- Si40O40N18C10H14 model of amorphous SiOCN with 11 at.% hydrogen, one H2 molecule: transition-state theory on r²SCAN+rVV10 (remark: not checked against measurements; the glass is a bond-switching model; uncertain by an order of magnitude or more; a real film may be far more permeable; in some cells the top is approximate, as no saddle converged, or one of the path's saddles is unconfirmed, so the barrier may be too low) base-10 logarithm of the dilute-gas permeability P in mol/(m s Pa) at 25 °C, median across 5 cells -18.8, base-10 logarithm of the dilute-gas permeability P in mol/(m s Pa) at 200 °C, median across 5 cells -16.8, base-10 logarithm of the dilute-gas permeability P in mol/(m s Pa) at 400 °C, median across 5 cells -15.8